Calculated properties

crystal & space group & lab value & functional & result \\
\hline
In2SiS3 & P-1 & - & r2SCAN+rVV10 & electron mass 26° off the ab-plane normal 0.21 m_e; effective mass of electrons at an angle of 16° to the crystallographic b axis 0.69 m_e; effective electron mass at 26° to the a direction 3.5 m_e \\
monoclinic palladium gold selenide (PdAuSe4) & No. 10 & - & r2SCAN & C11 44.4 GPa; C12 28.1 GPa; C13 13.8 GPa; C22 125 GPa; C23 29.3 GPa; C33 58.9 GPa \\
SrIr4In8 & I4/mmm & - & r2SCAN & optical absorption per unit volume of a small spherical particle in water between 400 and 700 nm 20 μm²/μm³; optical absorption per unit volume of a small spherical particle in water between 700 and 1350 nm 6.2 μm²/μm³ \\
trigonal cesium potassium ruthenium oxide (Cs3KRu2O8) & No. 164 & - & r2SCAN & basal-plane hole effective mass 21 m_e \\
Rh2BiSb & P21/c & - & r2SCAN & principal component of the electric field gradient at the bismuth site 23.7 ×10²¹ V/m²; asymmetry parameter η of the Bi EFG tensor 0.39; magnitude of the Bi quadrupole coupling constant 242 MHz; highest Bi NQR frequency 39.9 MHz; principal component of the electric field gradient at the antimony site 8.64 ×10²¹ V/m²; asymmetry parameter η of the Sb EFG tensor 0.67 \\
monoclinic strontium tin sulfide (SrSnS2) & No. 14 & - & r2SCAN+rVV10 & hydrostatic pressure coefficient of the energy gap -3.4 meV/GPa; calculated volumetric deformation potential of the energy gap 0.12 eV; calculated direct band gap deformation potential ∂Eg,dir/∂ln V -0.18 eV; bulk modulus (K) 36.8 GPa \\
YHfCu2 & P4/mmm & - & r2SCAN & closest Hf–Cu contact distance 2.74 Å; closest Y–Cu contact distance 3.08 Å \\
tetragonal intermetallic Hf2Al & No. 140 & - & r2SCAN & wavelength of the reflectance dip 630 nm; reflectivity at the dip 44 % \\
cubic copper tin oxide (Cu3Sn4O12) & No. 204 & - & r2SCAN & Cu 3d electron count per atom (filled states) 9.1; occupied Cu 3d band center relative to the Fermi level -3.37 eV; Sn 5s electron count per atom (filled states) 0.6; occupied Sn 5s band center relative to the Fermi level -7.87 eV; Sn 5p electron count per atom (filled states) 0.9; occupied Sn 5p band center relative to the Fermi level -5.24 eV \\
orthorhombic intermetallic Tb3Ag3Ga8 & No. 71 & - & r2SCAN & Tb-5d N(EF) per eV per Tb atom 0.41; Ag-4d N(EF) per eV per Ag atom 0.049; Ga-4s N(EF) per eV per Ga atom 0.029; Ga-4p N(EF) per eV per Ga atom 0.12 \\
orthorhombic CaSO4 & No. 31 & CaSO4 (anhydrite, Cmcm): longitudinal speed of sound 6.09 km/s (polycrystal, pore-free evaporite rock, mean value), transverse speed of sound 3.126 km/s & r2SCAN & bulk/shear modulus ratio 2.17; vl 5.78 km s⁻¹; sound velocity vT (shear mode) 3.09 km s⁻¹; average sound velocity 3.45 km s⁻¹; ΘD 439 K; minimum phonon thermal conductivity 1.2 W m-1 K-1 \\
tetragonal intermetallic TiMoZn2 & No. 123 & - & r2SCAN & Ti-3d N(EF) per eV per Ti atom 0.92; Mo-4d N(EF) per eV per Mo atom 0.65; Zn-3d N(EF) per eV per Zn atom 0.013 \\